kyanite (Al2SiO5), +3% uniaxial strain along [001] by PBE -> electron effective mass 0.40 m_e
ordered Hf0.25Zr0.75O2 (C222, #21) by r2SCAN+D3(BJ)-ATM -> electron effective mass 0.66 m_e
MoSeTe (Pm, #6), +1.6% biaxial strain in the (001) plane by PBE+D2 -> electron effective mass 0.79 m_e
NaIO2Br2 (Cmcm, #63) by PBEsol (remark: doubtful) -> electron effective mass 0.53 m_e
thortveitite-type magnesium pyroarsenate, +2% uniaxial strain along [100] by r2SCAN -> electron effective mass 0.41 m_e
ordered W0.5Mo0.5Te2 (P-6m2, #187) by WC -> electron effective mass 0.46 m_e
BaLaBiCl8 (C2), +1% uniaxial strain along [010] by vdW-DF-C09 (remark: doubtful) -> electron effective mass 1.08 m_e
Al6P2NAs3 (P31m, #157) by PBE -> electron effective mass 0.17 m_e